Computed values

compound & space group & case & method & remark & result & measured \\
\hline
HfVSb & I4/mmm & - & DFT-PBEsol & - & E$_{f}$ -0.38 eV/atom & - \\
ordered In$_{0.375}$Ga$_{0.5}$Al$_{0.125}$P & Pm, no. 6 & - & mBJ & - & strong-absorption onset (α = 10 μm⁻¹) 3.207 eV; reflectivity R(λ = 589 nm) 26.46 %; refractive index at 589 nm 3.119; imaginary refractive index (589 nm) 0.023; refractive index at 193 nm 1.659; imaginary refractive index (193 nm) 2.828 & - \\
FeCoPtNi & Pmmm & +1% biaxial strain in the (001) plane & DFT (LDA) & - & calculated energy band gap 0.00 eV & - \\
K$_{3}$Ag$_{2}$AuAs$_{2}$ & C2/m, no. 12 & +2.4% (001) biaxial strain & DFT-PBEsol & - & harmonic average of the effective mass of holes over crystal directions 0.522 m0; energy relative to the unstrained structure 4.005 meV per atom; mean biaxial stress (tension positive) 0.963 GPa & - \\
CaIn$_{2}$Sb & P4/mmm, no. 123 & under 3 GPa & DFT-r2SCAN & - & D(E) averaged from about 0.2 eV below to about 0.2 eV above E$_{F}$ 0.401 states/eV per atom & - \\
CuHg$_{2}$ScSe$_{4}$ & Cm, no. 8 & - & PET-OMAD-S (machine-learned potential) & - & lowest zone-centre optic mode frequency (negative when imaginary) 18.21 cm^-1 & - \\
Ti$_{4}$MoGeSi$_{2}$ & Imm2, no. 44 & under biaxial strain of +2.4% in the (001) plane, other dimensions fixed & HISS & - & D(E) averaged from about 0.2 eV below to about 0.2 eV above E$_{F}$ 0.453 states/eV per atom; energy relative to the unstrained structure 18.04 meV per atom; mean biaxial stress (tension positive) 7.667 GPa & - \\
Cu$_{3}$Al$_{5}$ & C2/m, no. 12 & under 4 GPa & DFT-r2SCAN & - & volume per atom 13.5 A^3/atom & - \\
GaSb & - & -1.6% (001) biaxial strain & DFT (LDA) & doubtful: the gap is so narrow that the bands may be crossed or inverted & calculated lowest direct band-gap energy E$_{dir}$ 0.111 eV & unstrained GaSb (zinc-blende, F-43m): band gap = 0.68 eV (direct) \\
GaAsO$_{4}$ & C222$_{1}$, no. 20 & - & DFT-PBEsol & - & Hill shear modulus 19.01 GPa; isotropic Young's modulus in the Voigt–Reuss–Hill (VRH) scheme 41.05 GPa; Poisson's ratio from the Hill-averaged bulk and shear moduli 0.080; polycrystalline longitudinal elastic wave velocity v$_{l}$ 3.292 km/s; polycrystalline transverse sound velocity 2.225 km/s & - \\
C$_{19}$H$_{14}$F$_{6}$N$_{2}$ & P-1, no. 2 & under 1 GPa & HSE06+D3 & doubtful & harmonic average of the effective mass of holes over crystal directions 4.264 m0 & - \\
MgTaRh$_{2}$ & P4/mmm, no. 123 & - & DFT-PBEsol & - & single-crystal elastic constant C13 128.3 GPa; single-crystal elastic constant C33 148.8 GPa; single-crystal elastic constant C44 77.73 GPa; Poisson's ratio from the Hill-averaged bulk and shear moduli 0.362; polycrystalline longitudinal elastic wave velocity v$_{l}$ 4.079 km/s; polycrystalline transverse sound velocity 1.895 km/s & - \\